Computed values

1. orthorhombic CaHf₃N₄ [Cmmm], face: (0 2 1): r2SCAN meta-GGA surface energy of the lowest termination of (021) 1.42 J/m²